Simulation summary

r2SCAN+rVV10 gives Mn3Pd12Sb (P4/mmm, No. 123) a D(E) averaged from about 0.4 eV below to about 0.4 eV above E_F of 0.675 states/eV per atom, a DOS spin polarization near E_F of -10.92 % and a largest on-site spin moment of 4.293 Bohr magnetons.
r²SCAN gives Ti2TaAlIr4Co8 (Fmm2, No. 42) a D(E) averaged from about 0.4 eV below to about 0.4 eV above E_F of 0.806 states/eV per atom, a DOS spin polarization near E_F of -54.24 % and a largest on-site spin moment of 1.546 Bohr magnetons.
HISS predicts that orthorhombic Cu2GeSe3 has a D(E) averaged from about 0.4 eV below to about 0.4 eV above E_F of 0.017 states/eV per atom.
LDA predicts that Hg substituting for In in LaZnIn (P63mc, No. 186) (site fraction 1/8) has a D(E) averaged from about 0.4 eV below to about 0.4 eV above E_F of 0.587 states/eV per atom.
HISS gives ScTiAl6 (P4/mmm, No. 123) a D(E) averaged from about 0.4 eV below to about 0.4 eV above E_F of 0.306 states/eV per atom.
LDA predicts that Ge substituting for Sn in Cu3Sn (P63/mmc) (1 in 6) has a D(E) averaged from about 0.4 eV below to about 0.4 eV above E_F of 0.272 states/eV per atom.
PBEsol predicts that a neutral Cu-on-Pd antisite defect in PdCuSn2 (P-3m1, No. 164) (simulation box of 36 atoms) has a D(E) averaged from about 0.4 eV below to about 0.4 eV above E_F of 0.341 states/eV per atom.
r²SCAN gives YCu3O4 (Pm-3n, No. 223) a D(E) averaged from about 0.4 eV below to about 0.4 eV above E_F of 0.391 states/eV per atom.
HSE06 predicts that a neutral In monovacancy (13-fold site) in Y5Ir2In4 (Pbam, No. 55) (simulation box of 44 atoms) has a D(E) averaged from about 0.4 eV below to about 0.4 eV above E_F of 0.454 states/eV per atom.
PBEsol gives Si substituting for C in Ta4ZnC2P (P-6m2, No. 187) (site fraction 1/8) a D(E) averaged from about 0.4 eV below to about 0.4 eV above E_F of 0.323 states/eV per atom.
r2SCAN-L gives a neutral Ca-on-Mg antisite (14-fold site) in CaMg8Al4 (C2/m) (26-atom cell) a D(E) averaged from about 0.4 eV below to about 0.4 eV above E_F of 0.414 states/eV per atom.
TM gives InGa2AlN2P2 (P1, No. 1) a D(E) averaged from about 0.4 eV below to about 0.4 eV above E_F of 0.062 states/eV per atom.